[HSE06 with spin–orbit coupling] GaAsSb (Sb fraction 0.5625)/Al0.375Ga0.625As0.625Sb0.375 interface, coherently strained to (001)-oriented InP: conduction-band edge of Al0.375Ga0.625As0.625Sb0.375 above that of GaAs0.4375Sb0.5625 = 0.241 eV, valence-band edge of GaAs0.4375Sb0.5625 above that of Al0.375Ga0.625As0.625Sb0.375 = 0.288 eV, calculated band gap Eg of GaAs0.4375Sb0.5625 = 0.693 eV, calculated band gap Eg of Al0.375Ga0.625As0.625Sb0.375 = 1.22 eV